Calculated properties

- monoclinic HfO2(-111) hydroxylated to 2.3 bridged and 2.3 terminal OH groups/nm², surface Hf atom (bonded to 6 O, and to N of the adsorbate; 1.4 Å below the adsorbate-free surface's top heavy atom; one of 2 alike) beside reacted W(NtBu)2(NMe2)2 (turned into C12H31N4OW (with OH from the slab, on Hf and O)), areal coverage of 0.57 per square nanometer: r²SCAN+rVV10 (remark: other products may be lower) d_min(Hf–O) 2.05 angstrom, maximum Hf–O bond length 2.20 angstrom, interatomic distance of the Hf-N bond (substrate to adsorbate) 2.38 angstrom